DFT results

- amorphous La2Si2O7, one He atom: transition-state theory on rev-vdW-DF2 on r²SCAN+rVV10 geometries (remark: not checked against measurements; a learned potential made the glass; uncertain by an order of magnitude or more; a real film may be far more permeable) base-10 logarithm of the dilute-gas permeability P in mol/(m s Pa) at 25 °C, median across 5 cells -30.4, base-10 logarithm of the dilute-gas permeability P in mol/(m s Pa) at 200 °C, median across 5 cells -23.9, base-10 logarithm of the dilute-gas permeability P in mol/(m s Pa) at 400 °C, median across 5 cells -20.7, base-10 logarithm of the dilute-gas permeability P in mol/(m s Pa) at 900 °C, median across 5 cells -17.5